Calculated properties

1. bare (110)-oriented tungsten surface, surface W atom (bonded to 10 W, and to 2 C of the adsorbate; 0.1 Å below the adsorbate-free surface's top heavy atom) beside intact adsorbed Mo(CO)6, coverage 0.88 per nm²: r²SCAN+rVV10 (remark: at best metastable, as a reacted form is lower) shortest W-W bond distance 2.68 Å, largest bonded W–W distance 3.24 Å, shortest W–C bond length to the adsorbate 2.14 Å, W-C bond length to adsorbate (max) 2.15 Å